{"formula": "dissociative electron capture by gaseous ReO₂(NH₂) to give ReO(NH₂) + O⁻", "xc": "r²SCAN-D4//ωB97X-D3(BJ)", "remark": "not checked against measurements", "thermochemical onset at 0 K [eV]": 5.98}
{"formula": "dissociative electron capture by gaseous Si₂H₃ to form the SiH₂⁻ anion and neutral SiH", "case": "parent molecule: disilenyl radical", "xc": "CCSD(T)//ωB97X-D3(BJ)", "remark": "not checked against measurements", "thermochemical onset at 0 K [eV]": 1.30}
{"formula": "gas-phase ion-pair formation e⁻ + ZnEt2(OH2) → ZnEt(OH2)⁺ + C2H5⁻ + e⁻", "xc": "PBE0-D3(BJ)//ωB97X-D3(BJ)", "remark": "not checked against measurements", "thermochemical onset at 0 K [eV]": 8.62}
{"formula": "the gas-phase dissociative electron attachment e⁻ + ZrCl2(OMe)2 → ZrCl(OMe)2⁻ + Cl", "xc": "B2GP-PLYP-D3(BJ)//ωB97X-D3(BJ)", "remark": "not checked against measurements", "thermochemical onset at 0 K [eV]": 4.55}
{"formula": "gas-phase ion-pair formation e⁻ + GeCp(OH) → Ge(OH)⁺ + Cp⁻ + e⁻", "xc": "B2GP-PLYP-D3(BJ)//ωB97X-D3(BJ)", "remark": "not checked against measurements", "thermochemical onset at 0 K [eV]": 7.90}
{"formula": "electron-attachment-induced fragmentation of vapor-phase IrO₂H into IrO₂⁻ and neutral H", "xc": "CCSD(T)//ωB97X-D3(BJ)", "remark": "not checked against measurements; some of this molecule's thresholds have a large triples correction", "thermochemical onset at 0 K [eV]": -0.07}
{"formula": "gas-phase dissociative ionization e⁻ + ZnMe2 → ZnMe⁺ + CH3 + 2 e⁻", "xc": "PBE0-D3(BJ)//ωB97X-D3(BJ)", "remark": "not checked against measurements", "thermochemical onset at 0 K [eV]": 10.35}
{"formula": "e + CI₃ → I + CI₂+ + 2e (dissociative ionization, gas phase)", "xc": "r²SCAN-D4//ωB97X-D3(BJ)", "remark": "not checked against measurements", "thermochemical onset at 0 K [eV]": 9.92}
{"formula": "dipolar dissociation (DD) channel e⁻ + SiHF₂I → F⁻ + [SiHFI]⁺ + e⁻ (gas phase)", "xc": "PBE0-D3(BJ)//ωB97X-D3(BJ)", "remark": "not checked against measurements", "thermochemical onset at 0 K [eV]": 11.00}
{"formula": "the gas-phase dissociative ionization e⁻ + Hnacnac → CH3NHCCHC(CH3)NCH3 + CH3⁺ + 2 e⁻", "case": "parent molecule: N,N'-dimethyl-2,4-pentanediimine (enamine)", "xc": "r²SCAN-D4//ωB97X-D3(BJ)", "thermochemical onset at 0 K [eV]": 14.12}
{"formula": "e + TiF(NH₂) → F + Ti(NH₂)+ + 2e (dissociative ionization, gas phase)", "xc": "PBE0-D3(BJ)//ωB97X-D3(BJ)", "remark": "not checked against measurements", "thermochemical onset at 0 K [eV]": 12.63}
{"formula": "dissociative electron capture by gaseous CHFBr₂ to give CHFBr + Br⁻", "xc": "CCSD(T)//ωB97X-D3(BJ)", "remark": "not checked against measurements", "thermochemical onset at 0 K [eV]": -0.52}
{"formula": "gas-phase ion-pair formation e⁻ + Al(allyl)Me2 → AlMe2⁺ + allyl⁻ + e⁻", "xc": "PBE0-D3(BJ)//ωB97X-D3(BJ)", "remark": "not checked against measurements", "thermochemical onset at 0 K [eV]": 8.59}
{"formula": "gas-phase dissociative ionization e⁻ + ZnMe(iBu) → ZnMe + iBu⁺ (rearranged) + 2 e⁻", "xc": "B2GP-PLYP-D3(BJ)//ωB97X-D3(BJ)", "remark": "not checked against measurements", "thermochemical onset at 0 K [eV]": 9.40}
{"formula": "e + IrBr₄ → Br + IrBr₃+ + 2e (dissociative ionization, gas phase)", "xc": "ωB97M-V//ωB97X-D3(BJ)", "remark": "not checked against measurements; a ground state's spin is unsure", "thermochemical onset at 0 K [eV]": 10.95}
{"formula": "the gas-phase dissociative electron attachment e⁻ + SiOFBr → SiOBr⁻ + F", "xc": "r²SCAN-D4//ωB97X-D3(BJ)", "remark": "not checked against measurements", "thermochemical onset at 0 K [eV]": 2.90}
{"formula": "gas-phase dissociative ionization e⁻ + nBu → nPr + CH2⁺ + 2 e⁻", "case": "parent molecule: butyl radical", "xc": "ωB97M-V//ωB97X-D3(BJ)", "remark": "not checked against measurements", "thermochemical onset at 0 K [eV]": 14.48}
{"formula": "gas-phase dissociative ionization e⁻ + SeHMe → SeMe + H⁺ + 2 e⁻", "xc": "B2GP-PLYP-D3(BJ)//ωB97X-D3(BJ)", "remark": "not checked against measurements", "thermochemical onset at 0 K [eV]": 16.65}
{"formula": "EI fragmentation Zr(SiH₃)₄ + e⁻ → [SiH₃]⁺ + Zr(SiH₃)₃ + 2e⁻ (gas phase)", "xc": "B2GP-PLYP-D3(BJ)//ωB97X-D3(BJ)", "remark": "not checked against measurements", "thermochemical onset at 0 K [eV]": 10.40}
{"formula": "the gas-phase dissociative electron attachment e⁻ + IrCp(CO)(CNMe) → IrCp(CO)⁻ + CNMe", "case": "CNMe: methyl isocyanide", "xc": "PBE0-D3(BJ)//ωB97X-D3(BJ)", "remark": "not checked against measurements", "thermochemical onset at 0 K [eV]": 1.55}
{"formula": "the gas-phase dissociative electron attachment e⁻ + MoCpF2 → MoCpF⁻ + F", "xc": "B2GP-PLYP-D3(BJ)//ωB97X-D3(BJ)", "remark": "not checked against measurements; a ground state's spin is unsure; spin-contaminated", "thermochemical onset at 0 K [eV]": 4.09}
{"formula": "the gas-phase dissociative ionization e⁻ + nPr → C3H6⁺ + H + 2 e⁻", "case": "parent molecule: propyl radical", "xc": "ωB97M-V//ωB97X-D3(BJ)", "remark": "not checked against measurements", "thermochemical onset at 0 K [eV]": 10.83}
{"formula": "electron-impact fragmentation of free [InBr₃]2 into the InBr₃⁺ cation and the InBr₃⁻ anion", "xc": "ωB97M-V//ωB97X-D3(BJ)", "remark": "not checked against measurements", "thermochemical onset at 0 K [eV]": 8.93}
{"formula": "gas-phase dissociative ionization e⁻ + Ir(Me-amd)(CO) → Ir(CO) + Me-amd⁺ (rearranged) + 2 e⁻", "case": "Me-amd: N,N'-dimethylacetamidinato", "xc": "r²SCAN-D4//ωB97X-D3(BJ)", "remark": "not checked against measurements", "thermochemical onset at 0 K [eV]": 11.75}